First-principles data

Compound  System  Functional  Remark  Reactive adsorption energy from the gas (negative if exothermic) [eV]
HBr on alpha-Al$_2$O$_3$(1$\bar{1}$02) bearing 4.1 singly coordinated OH and 4.1 bridging OH per nm²  coverage 0.82 per nm², reacted: split into Br (on Al) and H (on O), 1 Br-H bond opened  r2SCAN+rVV10  not checked against measurements; other products may be lower  -2.14